First-principles data

Calculations on a (001) slab of rock salt yttrium arsenide in Fm-3m, cubic (film thickness 14.6 Å) with PBE yield an avg. NN distance rNN of 2.875 Å, a geometric slab thickness excluding atomic radii of 11.80 Å and a closest atom–atom distance of 2.819 Å. Calculations on a (110) slab of MgTiAgTl (≈10 Å thick, Tl → In substitution at the outermost Tl sites) with PBE yield an avg. NN distance rNN of 2.857 Å, a thickness between the outermost atoms of 8.032 Å and a shortest interatomic distance between a substituted site and the remainder of the film of 2.882 Å. Calculations on the (001) surface of Mg6SiSn2 in Immm (21.0 Å film) with PBEsol yield an avg. NN distance rNN of 2.788 Å, a geometric slab thickness excluding atomic radii of 18.96 Å and a closest atom–atom distance of 2.696 Å. With PBEsol, we obtain for a (11-20) slab of L11 CuNi (film thickness 7.4 Å) an avg. NN distance rNN of 2.402 Å, a geometric slab thickness excluding atomic radii of 6.165 Å and a closest atom–atom distance of 2.346 Å.